First-principles data

face-centered cubic metallic rhodium was studied in LDA (VWN), where its density of states within about 0.4 eV of the Fermi energy equals 1.448 states/eV per atom.
tetragonal ZnNi₂O₄ (zinc nickel oxide) in I4₁/a was studied in r2SCAN meta-GGA, where its density of states within about 0.4 eV of the Fermi energy equals 0.440 states/eV per atom, its spin polarisation near the Fermi level equals 99.96 % and its maximum site-projected spin moment equals 0.947 μ_B.
Al3B5Sb8 in Pm was studied in PBE+D3(BJ), where its density of states within about 0.4 eV of the Fermi energy equals 0.242 states/eV per atom.
Within r2SCAN meta-GGA, TaNbC2 in P3m1 is found to have a density of states within about 0.4 eV of the Fermi energy of 0.384 states/eV per atom.
Within DFT (PBEsol), Si8C7Ge in Pm (-1% biaxial strain in the (100) plane) is found to have a density of states within about 0.4 eV of the Fermi energy of 0.077 states/eV per atom, a ΔE vs. the undeformed cell of 3.229 meV per atom and an average of the two in-plane principal stresses (tension taken as positive) of -3.981 GPa.
Within PBE+D3(BJ), monoclinic Ti₄SSe₆Te in Pm is found to have a density of states within about 0.4 eV of the Fermi energy of 0.497 states/eV per atom.
Within DFT (PBE), trigonal MoReS₃Se in P3m1 (ε_biax = +3.6% in the (0001) plane) (remark: doubtful) is found to have a density of states within about 0.4 eV of the Fermi energy of 0.468 states/eV per atom and a spin polarisation near the Fermi level of 17.37 %.
Within r2SCAN meta-GGA, tetragonal Nb₃P (niobium phosphide) in I4̄2m (lattice parameters set to Mo₃P values) is found to have a density of states within about 0.4 eV of the Fermi energy of 0.723 states/eV per atom.
triclinic Sb₄O₅S₅ in P1̄ was studied in DFT (PBEsol), where its density of states within about 0.4 eV of the Fermi energy equals 0.219 states/eV per atom.
tetragonal Ta-Nb-Ru compound TaNb₂Ru₉ in P4/mmm (ε_[110] = -1.6%, uniaxial) was studied in DFT (PBE), where its density of states within about 0.4 eV of the Fermi energy equals 1.113 states/eV per atom, its ΔE vs. the undeformed cell equals 4.514 meV per atom and its σ_uniaxial (tensile > 0) equals -6.187 GPa.
monoclinic Zr₄Cr₃N₇ (zirconium chromium nitride) in C2/m was studied in DFT (PBEsol), where its density of states within about 0.4 eV of the Fermi energy equals 0.356 states/eV per atom, its spin polarisation near the Fermi level equals 1.47 % and its maximum site-projected spin moment equals 2.587 μ_B.
tetragonal In₆GaP₅As₂ in I4mm (ε_biax = +1.6% in the (001) plane) was studied in r2SCAN meta-GGA (remark: doubtful: the average over energy may be far from the value at the Fermi level itself, and can even change the other way), where its density of states within about 0.4 eV of the Fermi energy equals 0.427 states/eV per atom.
orthorhombic Nb-Ru-Co compound NbRuCo₂ in Pmm2 (ε_[100] = +1%, uniaxial) was studied in DFT (PBEsol), where its density of states within about 0.4 eV of the Fermi energy equals 1.074 states/eV per atom, its ΔE vs. the undeformed cell equals 0.746 meV per atom and its σ_uniaxial (tensile > 0) equals 2.233 GPa.
Within DFT (PBEsol), monoclinic Nb₃WO₈ (niobium tungsten oxide) in P2/m (ε_[010] = -3%, uniaxial) is found to have a density of states within about 0.4 eV of the Fermi energy of 0.398 states/eV per atom and a σ_uniaxial (tensile > 0) of -10.51 GPa.
Y2Sc3BN6 in P3m1 was studied in revPBE, where its density of states within about 0.4 eV of the Fermi energy equals 0.031 states/eV per atom.
NbSn3S8 in R-3m was studied in DFT (PBE) (remark: doubtful), where its density of states within about 0.4 eV of the Fermi energy equals 0.303 states/eV per atom.